GaRh6Mn in P4/mmm
functional: r2SCAN
mean Bader basin volume (Mn): 9.8 Å³
mean Bader basin volume (Rh): 14.9 Å³
mean Bader basin volume (Ga): 10.7 Å³

IrNi2Sb in P4/mmm
functional: r2SCAN
mean Bader basin volume (Ni): 10.8 Å³
mean Bader basin volume (Ir): 17.6 Å³
mean Bader basin volume (Sb): 15.3 Å³

AlGaAu4 in P21/c
functional: r2SCAN
mean Bader basin volume (Au): 21.3 Å³
mean Bader basin volume (Ga): 13.0 Å³
mean Bader basin volume (Al): 7.0 Å³

BaB6 (barium hexaboride) in Pm-3m
functional: r2SCAN
mean Bader basin volume (Ba): 21.9 Å³
mean Bader basin volume (B): 9.3 Å³

Fe2ZnF6 in P42/mnm
functional: r²SCAN+U
mean Bader basin volume (Zn): 8.7 Å³
mean Bader basin volume (Fe): 9.8 Å³
mean Bader basin volume (F): 13.3 Å³

GaIn8La2 in P4/mmm
functional: r2SCAN
mean Bader basin volume (La): 24.0 Å³
mean Bader basin volume (In): 28.1 Å³
mean Bader basin volume (Ga): 20.3 Å³

Nd2ONBr in P3m1
functional: r2SCAN
mean Bader basin volume (Nd): 18.9 Å³
mean Bader basin volume (O): 15.0 Å³
mean Bader basin volume (N): 18.3 Å³
mean Bader basin volume (Br): 33.8 Å³

KYCu2O4 in P4/mmm
functional: r²SCAN+U
mean Bader basin volume (K): 18.0 Å³
mean Bader basin volume (Y): 11.8 Å³
mean Bader basin volume (Cu): 12.2 Å³
mean Bader basin volume (O): 12.6 Å³

ErTlP2Se6 in P21
functional: r²SCAN+rVV10
mean Bader basin volume (Tl): 29.6 Å³
mean Bader basin volume (Er): 16.0 Å³
mean Bader basin volume (P): 14.7 Å³
mean Bader basin volume (Se): 30.3 Å³

Ba2Au4Sn3Ge in P-4m2
functional: r2SCAN
mean Bader basin volume (Ba): 26.8 Å³
mean Bader basin volume (Au): 27.3 Å³
mean Bader basin volume (Sn): 23.7 Å³
mean Bader basin volume (Ge): 21.6 Å³

Cr2CaAs2 in I4/mmm
functional: r2SCAN
mean Bader basin volume (Ca): 14.4 Å³
mean Bader basin volume (Cr): 13.6 Å³
mean Bader basin volume (As): 27.8 Å³

Np3PaRb4S8 in R-3m
functional: r²SCAN+rVV10
mean Bader basin volume (Rb): 27.4 Å³
mean Bader basin volume (Pa): 20.9 Å³
mean Bader basin volume (Np): 21.6 Å³
mean Bader basin volume (S): 31.8 Å³

Li5Rb2B7O14 in Ama2
functional: r2SCAN
mean Bader basin volume (Rb): 26.6 Å³
mean Bader basin volume (Li): 2.9 Å³
mean Bader basin volume (B): 1.6 Å³
mean Bader basin volume (O): 16.1 Å³

YTaP2O12S in Cc
functional: r2SCAN
mean Bader basin volume (Y): 12.8 Å³
mean Bader basin volume (Ta): 9.2 Å³
mean Bader basin volume (P): 2.8 Å³
mean Bader basin volume (S): 3.4 Å³
mean Bader basin volume (O): 16.9 Å³

CuYGeTe3 in Pnma
functional: r²SCAN+rVV10
mean Bader basin volume (Y): 16.8 Å³
mean Bader basin volume (Cu): 14.5 Å³
mean Bader basin volume (Ge): 22.0 Å³
mean Bader basin volume (Te): 37.2 Å³

Zr2ON2 in P1
functional: r2SCAN
mean Bader basin volume (Zr): 10.6 Å³
mean Bader basin volume (O): 12.6 Å³
mean Bader basin volume (N): 13.4 Å³